Simulation summary

## W (Im3̄m), ordered substitutional alloy with Be occupying 1/16 of the W sites, charge-neutral W₁₅Be cell with Pm-3m symmetry, uniaxial tensile loading along [100], all other stress components relaxed to zero
RPBE results
true tensile stress at 15% strain: 22.2 GPa

## AlN (P6₃mc), ordered substitutional alloy with Si occupying 1/8 of the N sites, wurtzite, charge-neutral Al₈N₇Si supercell, space group P3m1, uniaxial tension along [0001], other stress components relaxed
r2SCAN meta-GGA results
true tensile stress at 10.6% strain: 25.8 GPa
true tensile stress at 11.2% strain: 25.3 GPa

## GeTe (R3m), polar rhombohedral structure, in tension along [2-1-10], other stresses relaxed
DFT (PBEsol) results
remark: past the first instability in r2SCAN
true tensile stress at 5% strain: 3.71 GPa
true tensile stress at 7.5% strain: 5.23 GPa
true tensile stress at 10% strain: 6.65 GPa
true tensile stress at 12.5% strain: 7.70 GPa
true tensile stress at 15% strain: 8.45 GPa
true tensile stress at 17.5% strain: 8.73 GPa

## cubic GaSb (F4̄3m), tensile axis ∥ [100], all other σij = 0
RPBE results
true tensile stress at 1% strain: 0.51 GPa
true tensile stress at 2.5% strain: 1.32 GPa
true tensile stress at 5% strain: 2.68 GPa
true tensile stress at 7.5% strain: 4.02 GPa
true tensile stress at 10% strain: 5.26 GPa
true tensile stress at 12.5% strain: 6.43 GPa